Compound & Case & Functional & Remark & Result \\
\hline
chlorine-passivated (2×1) reconstruction of the germanium (001) surface, outside the reaction site & reaction SiH3CH3(g) → SiH2CH3* + H* (dissociative adsorption) at the two atoms of one dimer (bare Ge and bare Ge), 2.56 nm² simulation cell & HSE06-D3(BJ)//r²SCAN+rVV10 & r2SCAN+rVV10 missed its lab check on barriers & activation barrier (from the adsorbed state) 0.82 eV; transition-state energy (relative to the separated reactants) -0.23 eV; reverse barrier 1.70 eV \\
amorphous phase of In-Ga-Zn-O with 2:1:1 cation stoichiometry & Ga atom (bonded to 4 O at 1.79 to 1.88 Å), no defects, quench #5 & r²SCAN with semicore states & such values missed their lab check; a learned potential made the glass & quadrupole coupling C_Q of ⁷¹Ga -15.8 MHz \\
clean Cu(111) & reaction Hf(NEtMe)4 → C12H31HfN4* + H* (by C-H scission; Hf(NEtMe)4 = tetrakis(ethylmethylamido)hafnium) at a full inhibitor layer of butylphosphonic acid (bound by BuPO3H2 → PC4H10O3* + ½ H2; 5.4 per nm²), supercell area 1.48 nm², p_gas = 10 Pa & transition-state theory on r²SCAN+rVV10 & not checked against measurements; a surface atom is drawn up, over an unknown barrier; from a constrained structure, not a true saddle; the final products' energy is unknown; with estimated vibrations & log10 of the net rate per site in s⁻¹, ignoring competing reactions (150 °C) -46.0; log10 of the net rate per site in s⁻¹, ignoring competing reactions (250 °C) -38.1; log10 of the net rate per site in s⁻¹, ignoring competing reactions (350 °C) -32.6 \\
low-density a-InGaZnO4 model with ρ = 5.53 g·cm⁻³ & O atom (neighbours Ga at 1.82 Å (which has 4 O), Ga at 1.89 Å (3 O), In at 2.06 Å (5 O); 3.01 Å from the defect) at an O vacancy (charge 0; the missing O was bonded to 2 In, 1 Ga and 1 Zn; nearest metals Ga at 1.4 Å, Zn at 1.6 Å, In at 2.5 Å, In at 2.9 Å and Ga at 3.1 Å), broadening of 1 eV, energy axis shifted so the ZnO peak matches experiment & r²SCAN with half a core hole & such values missed their lab check; a learned potential made the glass & onset of the O K-edge absorption (where the cross-section reaches 0.25 Mb) 532.43 eV; centroid of the O K-edge absorption (over 528 to 548 eV) 539.02 eV; peak energy of the O K-edge absorption (the only peak) 537.9 eV \\